Calculated properties

| Compound | Symmetry | Functional | Result |
|---|---|---|---|
| In6P5Sb | P3m1 | PBEsol | elastic stiffness constant C44 22.98 GPa; ν (Hill average) 0.303; calculated Vickers hardness (empirical relation) 4.145 GPa; isotropic aggregate V_P 4.417 km s⁻¹; isotropic aggregate V_S 2.347 km s⁻¹; Θ_D (elastic) 260.9 K |
| PtNiAl2 | Fm-3m | GAM | elastic stiffness constant C44 119.1 GPa; ν (Hill average) 0.331 |
| CaMgAsH | P4/nmm | PET-OMAD-S (machine-learned potential) | elastic stiffness constant C44 33.30 GPa; ν (Hill average) 0.200; isotropic aggregate V_P 5.270 km s⁻¹; isotropic aggregate V_S 3.226 km s⁻¹; Θ_D (elastic) 407.0 K |
| ordered PtGe0.5Si0.5 | Fm-3m | PBEsol | elastic stiffness constant C44 17.85 GPa; ν (Hill average) 0.457; isotropic aggregate V_P 3.905 km s⁻¹; isotropic aggregate V_S 1.100 km s⁻¹; Θ_D (elastic) 152.1 K |
| BeHgGeTe4 | I-4 | SevenNet-0 (machine-learned potential) | elastic stiffness constant C44 11.64 GPa; ν (Hill average) 0.339; isotropic aggregate V_P 2.566 km s⁻¹; isotropic aggregate V_S 1.266 km s⁻¹; Θ_D (elastic) 134.6 K |
| MgLa2HfO6 | R-3 | PET-OMAD-S+D3(BJ) (machine-learned potential) | elastic stiffness constant C44 69.11 GPa; ν (Hill average) 0.280; isotropic aggregate V_P 5.644 km s⁻¹; isotropic aggregate V_S 3.118 km s⁻¹; Θ_D (elastic) 441.7 K |
| CaMgSbH | P4/nmm | PET-OMAD-S (machine-learned potential) | elastic stiffness constant C44 27.26 GPa; ν (Hill average) 0.257; isotropic aggregate V_P 4.247 km s⁻¹; isotropic aggregate V_S 2.429 km s⁻¹; Θ_D (elastic) 294.8 K |
| Mo4AuC2As | P-6m2 | PET-OMat-S (machine-learned potential) | elastic stiffness constant C44 82.19 GPa; ν (Hill average) 0.336; isotropic aggregate V_P 5.302 km s⁻¹; isotropic aggregate V_S 2.638 km s⁻¹; Θ_D (elastic) 367.2 K |
| Mg4Rh3Cu | R-3m | PET-OMat-S (machine-learned potential) | elastic stiffness constant C44 45.33 GPa; ν (Hill average) 0.282; isotropic aggregate V_P 5.208 km s⁻¹; isotropic aggregate V_S 2.871 km s⁻¹; Θ_D (elastic) 385.1 K |
| Ta2VSi2C5 | P3m1 | PET-MAD-S 1.6 (machine-learned potential) | elastic stiffness constant C44 79.42 GPa; ν (Hill average) 0.289; isotropic aggregate V_P 7.002 km s⁻¹; isotropic aggregate V_S 3.811 km s⁻¹; Θ_D (elastic) 552.4 K |
| Ti2AgAl3 | P3m1 | PET-OMAD-S (machine-learned potential) | elastic stiffness constant C44 31.52 GPa; ν (Hill average) 0.426; isotropic aggregate V_P 5.005 km s⁻¹; isotropic aggregate V_S 1.797 km s⁻¹; Θ_D (elastic) 239.5 K |
| TaWMo3 | I4mm | SevenNet-0 (machine-learned potential) | elastic stiffness constant C44 14.81 GPa; ν (Hill average) 0.451; isotropic aggregate V_P 4.505 km s⁻¹; isotropic aggregate V_S 1.342 km s⁻¹; Θ_D (elastic) 179.2 K |
| In4Al3Sb3As4 | R3m | r²SCAN | elastic stiffness constant C44 25.66 GPa; ν (Hill average) 0.276; calculated Vickers hardness (empirical relation) 4.410 GPa; isotropic aggregate V_P 4.358 km s⁻¹; isotropic aggregate V_S 2.423 km s⁻¹; Θ_D (elastic) 262.3 K |
| Cd2InN | R-3m | SevenNet-l3i5 (machine-learned potential) | elastic stiffness constant C44 12.69 GPa; ν (Hill average) 0.380; isotropic aggregate V_P 3.184 km s⁻¹; isotropic aggregate V_S 1.402 km s⁻¹; Θ_D (elastic) 174.6 K |
| MgYScAl | F-43m | HSE06 | elastic stiffness constant C44 72.19 GPa; ν (Hill average) 0.214; isotropic aggregate V_P 5.973 km s⁻¹; isotropic aggregate V_S 3.602 km s⁻¹; Θ_D (elastic) 418.5 K |
| RbGaH | R-3m | PBEsol | elastic stiffness constant C44 7.80 GPa; ν (Hill average) 0.222; isotropic aggregate V_P 2.920 km s⁻¹; isotropic aggregate V_S 1.746 km s⁻¹; Θ_D (elastic) 201.6 K |